Computed values

Within r2SCAN meta-GGA, IrRuO$_4$ (space group No. 14) (1:1 superlattice) (remark: doubtful) is found to have a mean separation ⟨d⟩ between iridium and its 6 closest neighbors of 2.004 angstrom.